orthorhombic cesium orthovanadate (space group #44) by LDA+U => computed band gap 3.33 eV
rhombohedral ordered Ga₀.₄Al₀.₆P (space group #160), +3.6% uniaxial strain along [11-20], other dimensions held by GGA-PBEsol => hole mass (harmonic mean over directions) 0.299 m_e, energy relative to the unstrained cell 12.24 meV/atom, uniaxial stress, positive in tension 5.297 GPa